Computed values

## tetragonal InY$_{4}$S$_{3}$ (I4/mmm, #139)
HSEsol results
elastic tensor component C$_{33}$: 213.6 GPa
elastic tensor component C$_{44}$: 34.86 GPa
VRH Poisson's ratio: 0.243
longitudinal wave velocity of the polycrystalline aggregate: 5.449 km s⁻¹
polycrystalline shear wave velocity: 3.173 km s⁻¹
θ$_{D}$ from elastic constants: 370.5 K

## Ag2In4AsPTe4 (C222)
r2SCAN results
average distance from P to its 4 nearest neighbors: 2.599 Å

## sodalite-type Al$_{6}$Ca$_{4}$O$_{13}$, Ca-site Sb, 1 out of 8
HSE06 results
remark: doubtful: the run may have ended in a false, metastable or unconverged electronic or spin state
calculated largest spacing between adjacent energy levels near the Fermi level: 2.789 eV
calculated electronic gap between occupied and empty levels: 0.000 eV
largest local spin magnetic moment μ$_{spin}$: 0.235 μB

## D022 Al$_{3}$Nb (I4/mmm, #139), Al-site Be (site 2 of 2), 1 out of 27
r2SCAN results
a: 3.818 Å
cell parameter along the c axis: 8.580 Å
doped-site bond distance d$_{avg}$, averaged over the 12 nearest neighbours: 2.770 Å
relative change in mean atomic volume: -0.820 %